With r²SCAN, we obtain for AlNiSi [Cmce] a ΔH_f of -0.44 eV/atom.
Calculations on TiV2O7 [Pbca] with r2SCAN+U yield a ΔH_f of -2.61 eV/atom.
With r2SCAN+rVV10, we obtain for Ga₂Hg₄Te₆IBr [Cm] a ΔH_f of -0.33 eV/atom.
With r²SCAN, we obtain for Be3P2 [P42/mcm] a ΔH_f of -0.28 eV/atom.
Calculations on Al₂SiO₅ [C2/c] with r²SCAN yield a ΔH_f of -3.18 eV/atom. When Al2SiO5 (phase not stated) is measured, the formation enthalpy is -619.5 kcal/mol, or -3.358 eV/atom (298 K).
With r2SCAN+U, we obtain for TiNiSi₂O₇ [P1] a ΔH_f of -2.80 eV/atom.
Calculations on Li2AlBTe4 [I-4] with B3LYP yield a ΔH_f of -0.64 eV/atom.
Calculations on BiSe [R-3m] with HSE06+D3 yield a ΔH_f of -0.02 eV/atom. In experiments on BiSe (P-3m1), the formation enthalpy is -48.1 kJ/mol (298.15 K, direct synthesis calorimetry).